{"compound": "tetragonal WSrO4(001) surface", "method": "r²SCAN+rVV10", "γ_surf [J m⁻²]": 0.69}
{"compound": "monoclinic ThLuSi2(110) surface", "space_group": "C2/c, #15", "method": "DFT-r2SCAN", "γ_surf [J m⁻²]": 1.13}
{"compound": "monoclinic CuPS2(100) surface", "space_group": "C2/c, #15", "method": "r²SCAN+rVV10", "γ_surf [J m⁻²]": 0.15}
{"compound": "rhombohedral MgCaS2(10-14) surface", "space_group": "R-3m, #166", "method": "r²SCAN+rVV10", "γ_surf [J m⁻²]": 0.60}
{"compound": "monoclinic Be3ZnCd4S8(121) surface", "space_group": "C2, #5", "method": "r²SCAN+rVV10", "γ_surf [J m⁻²]": 0.66}
{"compound": "rhombohedral AgLiCl2(01-15) surface", "space_group": "R-3m, #166", "method": "DFT-r2SCAN", "γ_surf [J m⁻²]": 0.29}
{"compound": "Ti4AlN3 MAX phase(10-10) surface", "method": "DFT-PBEsol", "γ_surf [J m⁻²]": 2.01}
{"compound": "ZnTe", "space_group": "F-43m", "system": "(110) surface", "method": "DFT-r2SCAN", "γ_surf [J m⁻²]": 0.32, "observed": "surface energy = 0.56 J/m² ((110) face, fracture energy, fracture experiments)"}
{"compound": "johannsenite (MnCaSi2O6)", "system": "(11-1) surface", "method": "r²SCAN+U", "γ_surf [J m⁻²]": 1.04}
{"compound": "cubic AlBF6(111) surface", "space_group": "Fm-3m, #225", "method": "DFT-r2SCAN", "remark": "perhaps lowered by a distortion", "γ_surf [J m⁻²]": 0.21}
{"compound": "orthorhombic Ga2Ni(112) surface", "space_group": "Immm, #71", "system": "spin-unpolarized", "method": "DFT-r2SCAN", "γ_surf [J m⁻²]": 1.17}
{"compound": "Zr5Ir3Au7", "space_group": "I4mm", "system": "(110) surface", "method": "DFT-r2SCAN", "γ_surf [J m⁻²]": 1.34}